HISS run on an S vacancy with added NH near the interface of amorphous SiO2 on monolayer MoS2, 1.5 Å into the monolayer MoS2 from interface 1 (remark: one site in one model; not checked against measurements) finished: passivation reaction energy (negative if exothermic) exchanging atoms with N2 molecules and H2 molecules (Fermi level at mid-gap of monolayer MoS2) = -2.88 eV, passivation reaction energy (negative if exothermic) from NH3, releasing H2 (Fermi level at mid-gap of monolayer MoS2) = -1.66 eV